compound & system & functional & remark & mean initial-state O 1s binding-energy shift (relative to the same atoms without the defect) [eV] \\
\hline
reduced-density amorphous InGaZnO4 (ρ = 5.24 g cm⁻³) & 11 non-hydroxyl O atoms (those within 4 Å of the defect) at interstitial H (charge +1; as a hydroxyl; nearest metals Ga at 2.3 Å, Zn at 2.6 Å, Zn at 2.8 Å, Ga at 3.3 Å and In at 3.5 Å) & r2SCAN & not checked against measurements; a learned potential made the glass; without the cell's charged background, about 0.2 eV higher per unit of positive charge & 0.13 \\